DFT results

Al2O3/As-terminated In0.5Ga0.5As(001), As atom (bonded to 1 H at 1.51 Å, 1 Al at 2.45 Å, 1 Ga at 2.53 Å and 1 In at 2.66 Å; bonded to the added H; 1.4 Å into the In0.5Ga0.5As from the interface) at a regular As-As bond with added 2 H (charge +2; 1.1 Å into the In0.5Ga0.5As from the interface) in a stack
functional: PBEsol ΔSCF on HSE06 geometries
remark: atoms' shifts narrowly missed their lab check; one small model of the interface; the alloy is an ordered stand-in; atoms move off their sites
As 3d CLS vs. the mean BE in the defect-free In0.5Ga0.5As interior: 0.70 eV
As 3d core-level shift in the initial-state approximation, relative to the average for atoms inside the In0.5Ga0.5As in the absence of the defect: 0.34 eV
As 3d CLS, final-state term (zero at the mean line inside defect-free In0.5Ga0.5As): 0.36 eV